Calculated properties

We ran r2SCAN+rVV10 on a single Na adatom on Ir(100) and found that its shortest interatomic distance to Ir at the equilibrium adsorption site (lowest in energy) is 3.08 angstrom, its had at the global-minimum site (zero at the clean surface's outermost atom) is 2.41 angstrom, its Bader charge at the preferred adsorption site is 0.86 e and its absolute Hirshfeld spin moment of the adatom at its most stable site is 0.00 Bohr magnetons.